{"formula": "La3Sn2Ga", "sg": "No. 164", "xc": "HSE06", "remark": "without LO-TO splitting", "highest-frequency Γ mode without LO–TO splitting [cm^-1]": 137}
{"formula": "CSi3", "sg": "No. 164", "xc": "PBEsol", "remark": "without LO-TO splitting", "highest-frequency Γ mode without LO–TO splitting [cm^-1]": 734}
{"formula": "NaZnSb", "sg": "No. 194", "xc": "PBEsol", "remark": "without LO-TO splitting", "highest-frequency Γ mode without LO–TO splitting [cm^-1]": 221}
{"formula": "NiSe", "sg": "No. 166", "xc": "r2SCAN+rVV10", "remark": "without LO-TO splitting", "highest-frequency Γ mode without LO–TO splitting [cm^-1]": 270}